Calculated properties

compound & space group & method & result \\
\hline
W$_{2}$Mn$_{3}$Co & R$\bar{3}$m & r²SCAN & density of states at the Fermi energy 0.80 per eV per atom \\
SrMg$_{2}$Zn$_{9}$ & R$\bar{3}$m & r²SCAN & unscreened free-electron (Drude) plasma energy 4.98 eV; lowest unscreened intraband plasma energy over electric-field directions 4.83 eV; lowest plasmon excitation energy 11.66 eV; −ε′/ε″ (633 nm) 0.35; solar-weighted absorptance of an optically thick sample 27 %; luminous transmittance T$_{lum}$ for a 10 nm thin film 11 % \\